LAK on r²SCAN geometries gives an O atom (of a hydroxyl; neighbours In at 2.08 Å (which has 5 O), In at 2.19 Å (6 O); H at 0.970 Å; 0.97 Å from the defect) at interstitial H (charge +1; as a hydroxyl; nearest metals In at 2.6 Å, In at 2.6 Å, Ga at 2.8 Å, In at 2.8 Å and In at 3.2 Å) in a-In-Ga-O (cation ratio In:Ga = 3:1) (remark: such values missed their lab check; a learned potential made the glass; includes a lasting rearrangement of the glass) a quadrupole coupling C_Q of ¹⁷O of -7.16 MHz and a field-gradient asymmetry η of 0.38. scalar-relativistic r²SCAN gives the isolated neutral Zr–Sn diatomic system (pair energy minus the sum of the isolated-atom energies, lowest state found) (remark: not checked against measurements; r2SCAN's free Zr atom has a configuration that isn't the lowest in CCSD(T)) an interaction energy (1.1 Å apart) of 155.5 eV, an interaction energy (1.2 Å apart) of 104.8 eV, an interaction energy (1.3 Å apart) of 70.91 eV, an interaction energy (1.4 Å apart) of 48.00 eV, an interaction energy (1.5 Å apart) of 32.04 eV and an interaction energy (1.6 Å apart) of 21.10 eV. r²SCAN+rVV10 gives the reaction B2H6(g) → BH3* + BH3(g) (dissociative adsorption) at the two atoms of one dimer (bare Si and bare Si) on Cl/Si(001)-(2×1), Cl-covered everywhere but the reaction site (surface cell area 2.36 nm²) (remark: this method missed its lab check on barriers; the saddle covers only part of the step) an activation barrier (from the adsorbed state) of 0.20 eV, a transition-state energy (relative to the separated reactants) of -0.26 eV and an overall barrier (largest rise from any state to a later one, desorption included) of 0.48 eV. transition-state theory on rev-vdW-DF2//r²SCAN+rVV10 predicts that HfCl4 adsorbed on a full inhibitor layer of pyrrole (bound by pyrrole + OH* → C4H4N* + H2O; 3.3 per nm²), less one molecule per cell, on amorphous HfO2 with 6.7 OH per nm² (1.19 nm² cell) (remark: not checked against measurements; one patch of a glass that a learned potential made; with estimated vibrations) has a Arrhenius activation energy of molecular desorption (250 °C) of 1.83 eV, a log10 of the rate constant of molecular desorption in s⁻¹ (150 °C) of -4.4, a log10 of the rate constant of molecular desorption in s⁻¹ (250 °C) of -0.2 and a log10 of the rate constant of molecular desorption in s⁻¹ (350 °C) of 2.6. a collision-limit estimate on ωB97M-V//PBE0-D3(BJ) gives the gas-phase reaction Sr(iPr-fmd)2 → Sr(iPr-fmd) + iPr-fmd (iPr-fmd: N,N'-diisopropylformamidinato) (remark: not checked against measurements) a log10 of an upper bound on the high-pressure rate constant in s⁻¹ (200 °C) of -26.5, a log10 of an upper bound on the high-pressure rate constant in s⁻¹ (300 °C) of -18.2 and a log10 of an upper bound on the high-pressure rate constant in s⁻¹ (400 °C) of -12.4. HSE06 gives P on O's site in alpha-quartz SiO2 in P3221 (charge +1, spin 1, about C1 symmetry, nucleus: Si with 3 O at 1.58 to 1.60 Å and 1 P at 2.21 Å, 2.21 Å from the atom with the most spin) (remark: the ground state is unsure) a net spin on the atom (in its Voronoi cell) of 0.048 electrons, a net s spin on the atom (in its PAW sphere) of 0.001 electrons, a net p spin on the atom (in its PAW sphere) of 0.004 electrons and a net d spin on the atom (in its PAW sphere) of 0.006 electrons. a mean-field microkinetic model on rev-vdW-DF2 (worse than guessing on published processes) gives thermal ALD of IrSi on Si-terminated IrSi(011) (axes b < a < c) from IrCl(CO)3, then SiH3N(CH3)2 (doses: 10 Pa for 2 s then 100 Pa for 10 s, with 5 s purges) (remark: this model missed its lab check; growth from the precursor alone may be false; the model has no sink for the precursor's carbon, so any that stays limits growth; some by-products' volatility is assumed; no growth of IrSi, with solid C favoured; that may be false, as this functional puts deposition too far uphill) a net Ir growth per cycle (100 °C) of 0.00 atoms/nm² and a net Si growth per cycle (100 °C) of 0.00 atoms/nm². CCSD(T)//ωB97X-D3(BJ) predicts that gaseous Ir(O2CH)2 (name: bis(formato)iridium) (remark: not checked against measurements) has a vertical ionization energy of 8.85 eV, an adiabatic ionization energy of 8.77 eV and a vertical electron affinity of 1.49 eV. LAK on r²SCAN geometries predicts that an O atom (bonded to 3 Ga; 3.23 Å from the defect) at interstitial H (charge +1; as a hydroxyl; nearest metals Ga at 2.5 Å, Ga at 2.7 Å, Ga at 2.8 Å, Ga at 2.8 Å and Ga at 2.8 Å) in non-crystalline Ga₂O₃ (remark: such values missed their lab check; a learned potential made the glass) has a quadrupole coupling C_Q of ¹⁷O of 6.21 MHz. PBEsol + Boltzmann transport with a constant mean free path predicts that Lu₂Zn₁₇ in R3̄m, no. 166 (after r2SCAN structural relaxation) (remark: the same calculation in r2SCAN missed its lab check; the mean Hall coefficient's sign depends on the scattering that is assumed) has an apparent carrier density from the size of the mean Hall coefficient at 295 K of 3.06 ×10²² cm⁻³ and a Hall mobility at 295 K per nm of mean free path of 1.09 cm²/(V s). transition-state theory with Eckart tunneling on ωB97M-V//ωB97X-D3(BJ) predicts that the gas-phase oxidative addition Ru(C2H5)Cp(CO) + CH4 → RuH(C2H5)(CH3)Cp(CO) (remark: this method missed its lab check on rates; a lower saddle may exist; may be far slower at low pressure) has a log10 of the reaction probability per collision (100 °C, high-pressure limit) of -14.5, a log10 of the reaction probability per collision (200 °C, high-pressure limit) of -12.3, a log10 of the reaction probability per collision (300 °C, high-pressure limit) of -10.9 and a log10 of the reaction probability per collision (400 °C, high-pressure limit) of -9.8. PBE0-D3(BJ)/SMD//B3LYP-D4 predicts that the aqueous cleavage of the Sn-O bond of Sn(OH)3-OGa(OH)2(H2O) (a cluster model of an oxide of In, Ga, Zn or Sn, such as IGZO or ITO) by HCl (explicit solvation by 3 extra waters, 1 molar etchant in preassociated form, bond from metal to entering group formed first) (remark: this method missed its lab check; the metal has fewer neighbors than in many solids, so may react far more easily than its film; the metal may hold too few waters; ωB97M-V's barriers on metals are below measured ones; forms with a further bridge, which can be much lower, were left out) has a Gibbs energy barrier at 25 °C (largest rise from the reactants or any minimum reached first) of 43.5 kJ/mol and a log10 of the Eyring rate per bond in s⁻¹ (25 °C, 1 mol/L of preassociated etchant) of 5.2. optB88-vdW//rev-vdW-DF2 gives AlH(CH₃)₂* → Al(CH₃)₂* + H* on the Al-terminated Al₃Ta(110) surface (remark: this method puts whole depositions too far uphill) a reaction energy (each species adsorbed separately) of 0.65 eV. r²SCAN predicts that Ca+Ge co-substituted AlN in the zinc blende structure (cation site fractions: Ca 8.33%, Ge 8.33%) (relaxed lattice parameters and positions (zero stress), one Al₄₀Ca₄Ge₄N₄₈ SQS, no configurational averaging) (remark: not checked against measurements) has a lattice constant a of 4.445 Å. transition-state theory on r²SCAN+rVV10 predicts that the reaction CH3(g) + H* → CH4(g) (abstraction by a radical) at a surface P atom on H-covered InP(001)-2×2 (one H on each dimer, 1.39 nm² cell) (remark: this method missed its lab check on barriers) has a log10 of the rate of crossing the barrier in s⁻¹ (from the gas at 1 Torr, per free site, 400 °C) of 4.5, a log10 of the rate of crossing the barrier in s⁻¹ (from the gas at 1 Torr, per free site, 550 °C) of 4.5 and a log10 of the rate of crossing the barrier in s⁻¹ (from the gas at 1 Torr, per free site, 700 °C) of 4.6. PBEsol with a finer k-mesh on r²SCAN+rVV10 geometries gives a (100)-oriented tetragonal ZrO₂ film (P42/nmc) sandwiched between short-circuited titanium-terminated TiN(111) electrodes (8 cation planes thick, clamped to the polar phase's lattice, pseudocubic indices, fourfold axis in the plane along the polar phase's long axis, rock-salt TiN strained to fit the film, abrupt single-domain model) (remark: not checked against measurements) an energy relative to the same capacitor with a polar film of 5 meV per formula unit. r²SCAN gives an O atom (bonded to 1 In and 2 Ga; 3.32 Å from the defect) at interstitial H (charge -1; as a hydroxyl; nearest metals In at 2.6 Å, In at 2.8 Å, Ga at 2.9 Å, Ga at 3.0 Å and Ga at 3.4 Å) in amorphous In-Ga oxide (In:Ga = 1:2) (remark: such values missed their lab check; a learned potential made the glass; metals trap two of the electrons, and in HSE06 such forms are almost never as stable as charge +1) a quadrupole coupling C_Q of ¹⁷O of 5.43 MHz and a field-gradient asymmetry η of 0.46. r²SCAN-D4//ωB97X-D3(BJ) gives the gas-phase Ga(CH₃)₃ + AlCl₃ ligand-exchange product complex before dissociation into Ga(CH₃)₂Cl and Al(CH₃)Cl₂ (in the singlet electronic state) (remark: not checked against measurements) an enthalpy at 298 K relative to the separated reactants of -142.0 kJ/mol. LAK on r²SCAN geometries gives GaN (space group P6_3mc) doped with 9.2×10²⁰ cm⁻³ of Ge replacing 2.08% of the Ga atoms (periodic charge-neutral doping, pristine r2SCAN lattice constants, SOC not included) (remark: not checked against measurements) a number of free electrons per dopant of 1. DD-PBE0 on HSE06 geometries gives the V_O–V_O center in ordered Hf₀.₅Zr₀.₅O₂ in Pc, no. 7 (polar orthorhombic phase, Hf and Zr in alternate (001) planes, charge +1, spin 1/2, on the O site with 1 Hf and 2 Zr at a mean 2.11 Å and the O site with 2 Hf and 2 Zr at a mean 2.19 Å, about C1 symmetry, nucleus: O with 2 Zr at 2.06 to 2.13 Å and 1 Hf at 2.15 Å, 2.13 Å from the atom with the most spin) an isotropic ¹⁷O hyperfine coupling a of -7.31 MHz, an axial ¹⁷O hyperfine coupling b (A∥ = a + 2b) of -2.86 MHz, a quadrupole coupling eQVzz/h of ¹⁷O of 0.86 MHz and a net spin on the atom (in its Voronoi cell) of 0.042 electrons. r²SCAN with semicore states gives an O atom (bonded to 2 Ga and 1 Zn at 1.84 to 1.96 Å) in a-Ga-Zn-O (cation ratio Ga:Zn = 1:2) (no defects, quench #1) (remark: such values missed their lab check; a learned potential made the glass) a quadrupole coupling C_Q of ¹⁷O of 4.78 MHz. DD-RSH-CAM predicts that Oᵢ in rutile MgF₂ in P4₂/mnm, no. 136 (remark: the guest may have taken a host atom's site) has a distance from the O atom to its nearest neighbour, Mg (charge -2) of 1.87 Å. LDA gives Y-doped polar orthorhombic (Pca2_1) ZrO₂ with Y on 6.25% of cation sites, compensating vacancies on 1.56% and uncompensated vacancies on 1.56% of the O sites (fully relaxed, one Zr₃₀Y₂O₆₂ SQS, uniform switching through the tetragonal P4_2/nmc structure) (remark: not checked against measurements) a switching barrier of 34.4 meV per formula unit, an energy of the reversed state relative to the start, with the dopants left in place of 20.8 meV per formula unit and a spontaneous polarization (half the charge switched along c) of 50.5 μC/cm². ωB97M-V//ωB97X-D3(BJ) predicts that the gas-phase dissociation MePO3H2 → PO(OH)2 + CH3 (parent molecule: methylphosphonic acid) (remark: not checked against measurements) has a bond dissociation energy at 0 K of 4.01 eV.